First-principles data

At the r²SCAN level, NbYO₄ (space group P2/c) (remark: without LO-TO splitting) shows a highest zone-center phonon frequency of 805 cm⁻¹. Experiment gives NbYO4 (M fergusonite (monoclinic), C2/c) a highest zone-centre phonon of 832 cm⁻¹ (Raman-active modes only, Raman spectroscopy).